Calculations on the asymmetric 61.9° grain boundary (1 -5 5)/(-7 -1 1) (Σ17) in bcc Nb with RPBE (remark: not checked against measurements; may depend on the cell's size) yield a grain boundary energy of 1.02 J m⁻².
With PBEsol, we obtain for the asymmetric 43.1° grain boundary (3 -15 5)/(13 -9 3) (Σ37) in fluorite NiSi2 (remark: not checked against measurements) a grain boundary energy of 0.96 J m⁻².
Calculations on the Σ11 (332)[1-10] symmetric tilt grain boundary in rock-salt ZrN with r2SCAN (remark: not checked against measurements; a lower structure may exist) yield a grain boundary energy of 1.956 J m⁻² and an areal excess volume of 0.56 Å.
Calculations on the Σ21 (4-21)[11-2] symmetric tilt grain boundary in CsCl-type RuAl with PBEsol (remark: not checked against measurements) yield a grain boundary energy of 1.702 J m⁻².
With r2SCAN, we obtain for the asymmetric 48.2° grain boundary (5 -7 1)/(-1 -1 1) (Σ15) in fcc Al (remark: not checked against measurements; sensitive to the k-points) a grain boundary energy of 0.6 J m⁻².
Calculations on the Σ9 (110)/(-7-78)[1-10] asymmetric tilt grain boundary in bcc Ta with RPBE (remark: the same calculation in r2SCAN missed its lab check; may depend on the cell's size) yield a grain boundary energy of 1.280 J m⁻².
Calculations on the Σ77 (645)[11-2] symmetric tilt grain boundary in CsCl-type NiAl with r2SCAN (remark: not checked against measurements; a lower structure may exist) yield a grain boundary energy of 1.126 J m⁻² and an areal excess volume of 0.34 Å.
Calculations on the asymmetric 52.2° grain boundary (5 -11 3)/(-5 -9 7) (Σ31) in CsCl-type IrAl with r2SCAN (remark: not checked against measurements; may depend on the cell's size) yield a grain boundary energy of 1.56 J m⁻².